clean Cu(111) surface, inhibitor layer of bis(dimethylamino)dimethylsilane (bound by SiMe2(NMe2)2 → SiC6H17N2* + ½ H2), in-plane cell area 1.48 nm² by r2SCAN+rVV10 (remark: this method missed its lab check on layers' densities and losses; the full layer is unfavourable at 200 °C and 100 Pa; this layer may not form) => mean reaction energy of the molecules added between 1.3 and 2 per nm² 0.01 eV, mean reaction energy of the molecules added between 2 and 2.7 per nm² 0.39 eV
methylated a-SiO₂ slab modeling SiOCH, bearing 2.8 Si-CH₃ groups and 1.4 OH groups per nm², inhibitor layer of octylphosphonic acid (bound by OctPO3H2 + OH* → PC8H18O3* + H2O), in-plane cell area 1.45 nm² by rev-vdW-DF2//r2SCAN+rVV10 (remark: r2SCAN+rVV10 missed its lab check on layers' densities and losses; another form might fill its gaps; one patch of a glass that a learned potential made; the slab may have a lower form) => mean reaction energy of the molecules added between 0 and 0.7 per nm² -0.60 eV, mean reaction energy of the molecules added between 0.7 and 1.4 per nm² 0.23 eV
bare Mo(110) surface, ordered monolayer of the carboxylic acid C12H24O3 (R-COOH → RCOO* + ½ H2, R = 11-hydroxyundecyl) by rev-vdW-DF2 (remark: not checked against measurements; a small difference, which magnifies errors; at one density or more, a carboxylate has bent over, and binds through its carbon too) => ΔE per added molecule (3.58 → 4.09 molecules/nm², ΔE < 0 favorable) -2.6 eV, ΔE per added molecule (4.09 → 4.77 molecules/nm², ΔE < 0 favorable) -2.6 eV
clean W(110) surface, inhibitor layer of ethanol (bound by EtOH → C2H5O* + ½ H2), in-plane cell area 1.48 nm² by r2SCAN+rVV10 (remark: this method missed its lab check on layers' densities and losses) => mean reaction energy of the molecules added between 5.4 and 6.1 per nm² -0.81 eV, mean reaction energy of the molecules added between 6.1 and 6.7 per nm² -0.85 eV, mean reaction energy of the molecules added between 6.7 and 7.4 per nm² -0.17 eV